Calculated properties

crystal; space group; system; method; magnetization M [μ_B/atom]
monoclinic LiNiP2O7; C2; +1.6% biaxial strain in the (100) plane; AM05; 0.1